| crystal | symmetry | theory | modulus of the zirconium nuclear quadrupole coupling e²Qq/h [MHz] | highest-frequency Zr NQR line [MHz] |
|---|---|---|---|---|
| Hf-Zr-Cu compound Hf2ZrCu9 | #166 | r2SCAN meta-GGA | 7.34 | 2.20 |